Calculated properties

compound  symmetry  case  measured  functional  remark  result
Lu2Mn2O7  Fd-3m  -  -  r²SCAN+U and HSE06  -  high-frequency dielectric constant ε_∞ 6.15; ionic dielectric constant 14.0; refractive index 2.48; double refraction 0.000; below-gap reflectance 0.181; high-frequency polarizability α_∞ 17.8 Å³ per formula unit
O4RhV  Cmcm  -  -  r²SCAN  -  high-frequency edge of the phonon DOS 967 cm-1; highest LO phonon frequency at Γ 951 cm-1; average phonon wavenumber 425 cm-1; Debye temperature from the mean lattice vibrational frequency 815 K; width of the widest forbidden frequency range between phonon bands 110 cm-1; ZPE 79.0 meV/atom
Tl3PO4  P63  at 300 K  -  r²SCAN  -  cutoff frequency for 50% of the phonon heat transport in 100 nm grains 21 cm-1; cutoff frequency for 90% of the phonon heat transport in 100 nm grains 132 cm-1
GeTa(PO4)3  R3c  -  -  r²SCAN  has imaginary modes  softest phonon mode frequency (negative if unstable) -43 cm-1; high-frequency edge of the phonon DOS 1291 cm-1
F6KRh  R-3  -  -  r²SCAN  -  per-axis rms displacement of K atoms from equilibrium at 298 K 0.178 angstrom; per-axis rms displacement of Rh atoms from equilibrium at 298 K 0.134 angstrom; per-axis rms displacement of F atoms from equilibrium at 298 K 0.184 angstrom
wurtzite GaN  P63mc  -  bulk modulus 210 GPa (hexagonal, Voigt average of measured single-crystal stiffnesses)  r²SCAN  -  dω/dP of the highest-frequency phonon 4.5 cm-1/GPa; Grüneisen parameter of the highest-frequency mode 1.27; lowest Grüneisen parameter among modes from 50 cm-1 upward -0.3; K 197 GPa
GeO  P212121  -  -  r²SCAN  -  elastic constant C11 55.4 GPa; elastic constant C12 7.7 GPa; elastic constant C13 13.0 GPa; elastic constant C22 42.4 GPa; elastic constant C23 31.9 GPa; elastic constant C33 88.9 GPa
F6Sr2Zn  Cmce  p-type conduction  -  HSE06 + spin-orbit coupling  The holes are so heavy that they may hop rather than move in bands, which the calculation assumes  thermoelectric power at 300 K and a carrier density of 1e+18 cm⁻³ 811 μV/K; thermoelectric power at 300 K and a carrier density of 1e+19 cm⁻³ 612 μV/K; thermoelectric power at 300 K and a carrier density of 1e+20 cm⁻³ 414 μV/K; thermoelectric power at 300 K and a carrier density of 1e+21 cm⁻³ 215 μV/K